Tetrakis(dimethylamido)hafnium adsorbed on a full inhibitor layer of HCOOH (bound by HCOOH + OH* → CHO2* + H2O; 4.1 per nm²) on a-SiO<sub>2</sub> with an OH site density of 4.1 sites/nm² (1.45 nm² cell) was studied in transition-state theory on ωB97M-V//r2SCAN+rVV10 (remark: not checked against measurements; one patch of a glass that a learned potential made; the slab has a lower form; with estimated vibrations), where its log10 of the rate coefficient for molecular desorption in s⁻¹ at 150 °C equals 11.7.
Trichloro(cyclopentadienyl)hafnium adsorbed on a full inhibitor layer of butanethiol (bound by BuSH → C4H9S* + ½ H2; 6.1 per nm²) on clean Cu(111) (1.48 nm² cell) was studied in transition-state theory on optB88-vdW//r2SCAN+rVV10 (remark: not checked against measurements; with estimated vibrations), where its log10 of the rate coefficient for molecular desorption in s⁻¹ at 150 °C equals 12.8.